Calculations on a substitutional scandium impurity at the aluminum site complexed with a substitutional zirconium impurity at the aluminum site in wurtzite AlN (in the q = +1 charge state) with r²SCAN (remark: such values missed their lab check) yield an initial-state shift in N 1s core-electron binding energy (ΔCEBE) from its perfect-crystal value, for a single atom 1.3 Å from the defect center of 0.75 eV, an initial-state shift in N 1s core-electron binding energy (ΔCEBE) from its perfect-crystal value, for a single atom 2.0 Å from the defect center of 0.62 eV, an initial-state shift in N 1s core-electron binding energy (ΔCEBE) from its perfect-crystal value, for a single atom 2.6 Å from the defect center of 0.74 eV, an initial-state shift in N 1s core-electron binding energy (ΔCEBE) from its perfect-crystal value, for a single atom 2.7 Å from the defect center of 0.74 eV, a N 1s core-electron binding energy shift ΔCEBE referenced to defect-free bulk (initial-state model, mean of 2 atoms at a distance of 3.1 Å from the defect centre) of 0.11 eV and an initial-state shift in N 1s core-electron binding energy (ΔCEBE) from its perfect-crystal value, for a single atom 3.5 Å from the defect center of 0.86 eV. With r²SCAN, we obtain for a substitutional carbon impurity at the silicon site complexed with a substitutional titanium impurity at the silicon site in beta-Si3N4 (in the q = -2 charge state) (remark: such values missed their lab check; the ground state's spin is unsure) an initial-state shift in N 1s core-electron binding energy (ΔCEBE) from its perfect-crystal value, for a single atom 3.6 Å from the defect center of -3.41 eV, an initial-state shift in Si 2p core-electron binding energy (ΔCEBE) from its perfect-crystal value, for a single atom 3.7 Å from the defect center of -1.19 eV, an initial-state shift in Si 2p core-electron binding energy (ΔCEBE) from its perfect-crystal value, for a single atom 4.0 Å from the defect center of -0.61 eV, an initial-state shift in Si 2p core-electron binding energy (ΔCEBE) from its perfect-crystal value, for a single atom 4.2 Å from the defect center of -1.92 eV and an initial-state shift in Si 2p core-electron binding energy (ΔCEBE) from its perfect-crystal value, for a single atom 4.5 Å from the defect center of -1.86 eV. With r²SCAN, we obtain for a substitutional beryllium impurity at the boron site complexed with a nitrogen vacancy in hexagonal BN (0 charge state, lattice parameters fixed at experimental values) (remark: such values missed their lab check) a N 1s core-electron binding energy shift ΔCEBE referenced to defect-free bulk (initial-state model, mean of 2 atoms at a distance of 2.0 Å from the defect centre) of -1.31 eV, a N 1s core-electron binding energy shift ΔCEBE referenced to defect-free bulk (initial-state model, mean of 2 atoms at a distance of 2.5 Å from the defect centre) of 0.39 eV, a N 1s core-electron binding energy shift ΔCEBE referenced to defect-free bulk (initial-state model, mean of 2 atoms at a distance of 3.1 Å from the defect centre) of 0.44 eV, an initial-state shift in N 1s core-electron binding energy (ΔCEBE) from its perfect-crystal value, for a single atom 3.4 Å from the defect center of 0.02 eV and an initial-state shift in N 1s core-electron binding energy (ΔCEBE) from its perfect-crystal value, for a single atom 3.7 Å from the defect center of -0.34 eV.